First-principles data

Formula; Space group; Method; Formation energy [eV per atom]
monoclinic SnCdPbMgTe4; P2/m; r2SCAN; -0.5